Compound & Symmetry & Case & Functional & Result \\
\hline
W2MoTaN4 (tungsten molybdenum tantalum nitride) & P3m1 & -2.4% uniaxial strain along [1-100] & SevenNet-l3i5 (machine-learned potential) & ΔE vs. the undeformed cell 5.651 meV/atom; longitudinal stress in uniaxial tension (+) or compression (−) -7.257 GPa \\
Cd2Mg2S3Se & Cmmm & +1% biaxial strain in the (010) plane & PET-OMAD-S (machine-learned potential) & frequency of the lowest Γ-point optical mode (negative values denote imaginary frequencies) 50.76 cm⁻¹ \\